Simulation summary

Within r2SCAN, In4Te5O [Cm] is found to have a mean distance from the O site to its 2 nearest neighbours of 1.998 Å.